First-principles data

formula & space group & system & theory & energy of cleavage [J m-2] \\
\hline
Ag₂TeI₆ & P-31m & sheet, 2-layer stack & r2SCAN+D3(BJ) & 0.22 \\
Sb₂SSe₂ & R-3m & sheet, 1 monolayer & DFT-LDA & 0.32 \\